Computed values

We ran RPBE//rev-vdW-DF2 on the dissociation of adsorbed CHCHCO into adsorbed CHCHC and O on Ir(100) and found that its activation energy (E$_a$) relative to the adsorbed reactant state is 1.11 eV.
We ran rev-vdW-DF2 on the reaction RhCl3* → RhCl2* + Cl* on Rh(111) precovered with 7.9 NH per nm² (1.01 nm² cell) (remark: this method missed its lab check on clean surfaces' barriers; the layer rearranges into a higher form than its reference, and a lower one may exist) and found that its activation energy (E$_a$) relative to the adsorbed reactant state is 0.34 eV and its transition-state energy referenced to the vapor-phase reactant is -3.46 eV.
When the MoSi$_2$(110) surface step SiCl$_3$OH(a) → SiCl$_2$OH(a) + Cl(a) (tetragonal phase, Mo/Si-terminated) is calculated with r2SCAN+rVV10//rev-vdW-DF2 (remark: the same calculation in rev-vdW-DF2 missed its lab check), the activation energy (E$_a$) relative to the adsorbed reactant state is 0.01 eV and the transition-state energy referenced to the vapor-phase reactant is -1.57 eV.
We ran RPBE//rev-vdW-DF2 on Mo(CH$_2$CHCH$_2$)(CO)$_2$* dissociation into Mo(CH$_2$CHCH$_2$)(CO)* and CO* on Mo(111) and found that its activation energy (E$_a$) relative to the adsorbed reactant state is 0.04 eV.
When the elementary step CH$_3$CH(CH$_3$)OH* → CH$_3$CH(CH$_3$)O* + H* on CH$_2$CHCHCH$_2$-covered Ru(0001) with 2.0 preadsorbed CH$_2$CHCHCH$_2$ per nm² (A = 1.02 nm²) is calculated with RPBE//rev-vdW-DF2 (remark: the reactant is unbound in this method, so this means little), the activation energy (E$_a$) relative to the adsorbed reactant state is 0.71 eV.